optPBE-vdW run on AuCu5Sn4 in P1, neutral Cu interstitial, 30-atom cell, from the pure elements (remark: doubtful: it includes the strain energy of another functional's geometry) finished: formation energy = 0.2 eV